GGA-PBEsol gives L10 TiGa (No. 123) (+2.4% (001) biaxial strain) (remark: without LO-TO splitting) a highest optical phonon frequency at Γ of 267 cm^-1.

MACE-MPA-0+D3(BJ) (machine-learned potential) predicts that bismuth oxyselenide (No. 139) (ε_[001] = +1.5%, uniaxial) (remark: without LO-TO splitting) has a highest optical phonon frequency at Γ of 433 cm^-1.

EAM (force field) gives γ-titanium aluminide (ε_[100] = -2%, uniaxial) (remark: without LO-TO splitting) a highest optical phonon frequency at Γ of 414 cm^-1.

r2SCAN+rVV10 predicts that MgHgS2 (R3m) (remark: without LO-TO splitting) has a highest optical phonon frequency at Γ of 365 cm^-1.

GGA-PBE gives Li2CuIn (No. 225) (remark: without LO-TO splitting) a highest optical phonon frequency at Γ of 398 cm^-1.

PET-MAD-S 1.6 (machine-learned potential) predicts that PbHgS2 (R-3m) (remark: without LO-TO splitting) has a highest optical phonon frequency at Γ of 238 cm^-1.

SevenNet-l3i5 (machine-learned potential) gives CoNi2Si (No. 225) (remark: without LO-TO splitting) a highest optical phonon frequency at Γ of 230 cm^-1.

rigid-ion Morse (force field) predicts that Mg2Co3O5 (Imm2) (remark: without LO-TO splitting) has a highest optical phonon frequency at Γ of 635 cm^-1.

GFN1-xTB (tight binding) predicts that a free-standing 2D crystal of NbSSe (strained +1% along both in-plane axes) (remark: without LO-TO splitting) has a highest optical phonon frequency at Γ of 317 cm^-1.

PET-MAD-S 1.6 (machine-learned potential) predicts that GeSi11 (No. 8) (remark: without LO-TO splitting) has a highest optical phonon frequency at Γ of 507 cm^-1.

CHGNet 0.3.0 (machine-learned potential) gives GeSi7 (Amm2) (-0.5% uniaxial strain along [001]) (remark: without LO-TO splitting) a highest optical phonon frequency at Γ of 396 cm^-1.

PET-OMAD-S+D3(BJ) (machine-learned potential) gives BiSbSe3 (No. 160) (remark: without LO-TO splitting) a highest optical phonon frequency at Γ of 200 cm^-1.

PET-OMAD-S+D3(BJ) (machine-learned potential) predicts that CdI2-type hafnium diselenide (-1.6% (0001) biaxial strain) (remark: without LO-TO splitting) has a highest optical phonon frequency at Γ of 231 cm^-1.

GGA-PBEsol predicts that ordered Mg0.5Cd0.25Zn0.25O (No. 123) (3 GPa) (remark: without LO-TO splitting) has a highest optical phonon frequency at Γ of 579 cm^-1.

GGA-PBE predicts that ordered Si2.25Ge0.75N4 (No. 1) ((100) in-plane biaxial strain of -1.5%, no out-of-plane cell relaxation) (remark: without LO-TO splitting) has a highest optical phonon frequency at Γ of 1026 cm^-1.

GGA-PBE predicts that a sheet of WMoS4 (on the lattice of WMoSe4) (remark: without LO-TO splitting) has a highest optical phonon frequency at Γ of 423 cm^-1.